Calculated properties

| Formula | Space group | Method | Cell volume per atom [A^3/atom] |
|---|---|---|---|
| In2 Li5 Te1 | P3m1 | r2SCAN+rVV10 | 20.7 |
| Be1 Cl4 In2 | P21 | PBE | 30.2 |
| Bi1 Pd2 Y5 | I4/mcm | r2SCAN+rVV10 | 25.9 |
| B2 Bi1 La1 O6 | Pc | PBE | 12.6 |